Simulation summary

We ran PBEsol ΔSCF on r2SCAN geometries on a boron antisite on the nitrogen site adjacent to a boron antisite on the nitrogen site in h-BN (P6₃/mmc, hexagonal) (at the measured lattice, charge 0, atom: B with 4 B at 1.53 to 1.75 Å, part of the defect) (remark: such values missed their lab check, which had only other elements) and found that its E_B(B 1s) − E_B(B 1s, perfect crystal) is -2.92 eV.